Computed values

Crystal; Symmetry; Case; Method; E_surf [J/m2]
TiMo2; P-3m1; (0001) surface, 8.3 Å film; DFT (r2SCAN); 3.5
rhombohedral Cu7Al(11-20); R-3m, no. 166; thickness t = 3.9 Å; DFT (r2SCAN); 1.7
Al5PSb4; I-4; (100) surface, 9.5 Å film; DFT (PBEsol); 0.9
Zr2S3; C2/m; (010) surface, 16.1 Å film; SevenNet-l3i5 (machine-learned potential); 0.5